formula, symmetry, functional, shear modulus [GPa], E [GPa], Poisson's ratio, ρ [g cm⁻³], inverse volume compressibility [GPa], A_U, observed
YF3, P63/m, r2SCAN, 38.0, 97.8, 0.29, 4.54, 73.6, 1.0, "YF3 (orthorhombic YF3 type, Pnma): density = 5.069 g/cm³ (X-ray density, X-ray diffraction)"
In2ZnCu4Mg, P4/mmm, r2SCAN, 38.7, 103, 0.33, 7.91, 102, 3.6, -
Au6Zn8Sn, R-3, r2SCAN, 23.8, 66.5, 0.39, 11.3, 104, 0.48, -
BeZn3Te4, I-42m, r2SCAN+rVV10, 28.7, 73.1, 0.28, 5.59, 54.4, 0.59, -
SrVAsO6, P-31c, r2SCAN, 49.5, 130, 0.31, 4.51, 107, 1.8, -
Ga3RhSc3Si2, P-62m, r2SCAN, 77.8, 191, 0.23, 5.54, 117, 0.19, -
SnMnCuS4, Imma, r2SCAN, 29.5, 78.9, 0.34, 4.50, 80.7, 2.2, -
CrRbP2Se5S2, C2, r2SCAN+rVV10, 10.7, 27.7, 0.29, 3.76, 20.4, 4.1, -
AlZn2Ta, P4/mmm, r2SCAN, 94.8, 234, 0.23, 9.43, 145, 0.04, -
MgCa2BaTe4, Cmcm, r2SCAN+rVV10, 14.9, 39.2, 0.32, 4.56, 35.5, 3.2, -
lead oxalate, P-1, r2SCAN+rVV10, 15.0, 38.9, 0.30, 5.47, 26.3, 7.1, -
SnInSe3, P-31m, r2SCAN+rVV10, 12.0, 31.7, 0.32, 5.62, 24.6, 11, -
InPd6Ta, P4/mmm, r2SCAN, 82.4, 216, 0.31, 12.5, 187, 0.28, -
C7H7NO3S, P-1, r2SCAN+rVV10, 6.5, 17.0, 0.31, 1.68, 13.7, 3.4, -
BaCaS2O8, P-3m1, r2SCAN, 26.4, 68.9, 0.30, 3.21, 57.4, 1.2, -
AgPt9Hf2, P4/mmm, r2SCAN, 86.1, 230, 0.34, 19.3, 234, 0.36, -
SnAuNd, P6_3/mmc, r2SCAN, 34.7, 90.8, 0.31, 9.97, 73.1, 0.35, -
Y6Ge3TeSe2, C2/m, r2SCAN+rVV10, 46.1, 113, 0.23, 5.58, 69.9, 0.61, -
ZnNi2Ta, P4/mmm, r2SCAN, 74.9, 199, 0.33, 11.8, 193, 1.1, -
ScHf4In5, P4/mmm, r2SCAN, 57.2, 144, 0.26, 10.3, 98.9, 0.46, -
Rh2MnCr, P4/mmm, r2SCAN, 95.5, 242, 0.27, 9.53, 172, 1.2, -
NiP, Pbca, r2SCAN, 79.1, 204, 0.29, 5.96, 163, 0.35, -
In2AuNa3, Fd-3m, r2SCAN, 14.5, 37.5, 0.29, 5.34, 29.6, 0.00, -
Pt5FeAs, P4/mmm, r2SCAN, 74.8, 201, 0.35, 16.8, 217, 0.45, -
MgIr2In2, Immm, r2SCAN, 58.5, 154, 0.32, 11.7, 139, 0.20, -
Y6C3Se2, C2/m, r2SCAN, 58.1, 142, 0.23, 5.12, 86.1, 0.19, -
zinc-blende beryllium polonide, -, r2SCAN, 34.6, 84.6, 0.22, 7.16, 50.7, 0.34, density = 7.3 g/cm³ (sphalerite)
MnCo2Ni8, C2/m, r2SCAN, 101, 260, 0.29, 8.97, 206, 1.2, -
Ag2CdP2S6, C2/c, r2SCAN+rVV10, 15.8, 42.0, 0.33, 4.11, 34.5, 3.6, -
GdCu2Ge2, I4/mmm, r2SCAN, 61.5, 155, 0.26, 8.45, 109, 0.10, -
Sn4Ni3Th3, I-43d, r2SCAN, 34.7, 93.4, 0.35, 9.94, 101, 0.00, -
Y8CSe4S3, R-3m, r2SCAN, 57.6, 142, 0.24, 5.35, 90.0, 0.67, -